First-principles data

Calculations on the (1 0 0) face of HoCr<sub>4</sub>Al<sub>8</sub> (space group I4/mmm, no. 139) with RPBE (remark: on the Al side of (100), next to Cr) yield a dissociation barrier of adsorbed H<sub>2</sub> (RPBE) of 0.05 eV and a H<sub>2</sub> dissociation TS energy (RPBE) of -0.27 eV.